According to r²SCAN+D4, monoclinic As₄S₄ (C2/c) has a modulus of rigidity of 5 GPa and a Young's modulus E of 14 GPa.
At the r2SCAN meta-GGA level, orthorhombic LaNi (Cmcm) (no spin) shows an average volume per atom of 22.7 Å^3/atom.
According to r²SCAN+rVV10, chalcopyrite CuAlTe₂ has a magnetization M of 0.00 μB/atom.
At the r²SCAN+D4 level, tetragonal P₄O₆S₄ (I4̄c2) shows a formation energy per atom of -1.35 eV per atom.
According to derived from r²SCAN and from AFQMC on cohesion (with the RPA's size correction), tetragonal ordered Mg₀.₅Zn₀.₅SiP₂ (I4̄) has an AFQMC cohesive energy density of 0.189 eV/Å³.
At the r2SCAN meta-GGA level, Ra3Ge4P6 (P21/m) shows a mass per unit volume of 5.51 g/cm3, a ΔE vs. competing phases of 12 meV per atom and an atomization energy per atom of 3.74 eV per atom.
At the HSE06 hybrid DFT level, rhombohedral Ca₃MgTe₄ (R3̄m) shows a calculated VBM–CBM gap of 2.38 eV.
At the r²SCAN+DMFT at 600 K with U = 6.4 eV and a fixed double counting level, cubic Mo₃Mn₃C (Fd3̄m) (u: 6.4, double counting: fixed, bands: r2scan, kelvin: 600) shows a magnetic-ion contribution to the states at the poorer edge of the DMFT gap (0 if there is no gap or a wide band sets it) of 0.00 %.
At the r2SCAN meta-GGA level, tetragonal CaAg₄Ga₂ (I4/mmm) shows a bulk modulus B of 77 GPa.
According to HSE06 hybrid DFT, monoclinic SrLaO₂(O₂) (Cm) has a calculated minimum vertical gap between the valence and conduction bands of 2.08 eV.
At the r²SCAN+rVV10 level, rhombohedral LaNiCl (R3̄m) shows a formation energy per atom of -1.40 eV per atom.
At the r2SCAN meta-GGA level, GaAsO4 (C2221) shows a bulk modulus B of 19 GPa.
According to HSE06 hybrid DFT, monoclinic CuV₅O₁₂ (C2) has an average volume per atom of 13.5 Å^3/atom.
According to r²SCANh, CaPbZr2O6 (Pmc21) (remark: without LO-TO splitting) has a highest-frequency Γ mode without LO–TO splitting of 789 cm-1.
According to r2SCAN meta-GGA, tetragonal Hf₃ZrZnGa₁₁ (P4mm) has an average volume per atom of 16.7 Å^3/atom.
At the r2SCAN meta-GGA level, monoclinic LaNb₇O₁₂ (P2₁/c) shows a modulus of rigidity of 96 GPa and a Young's modulus E of 244 GPa.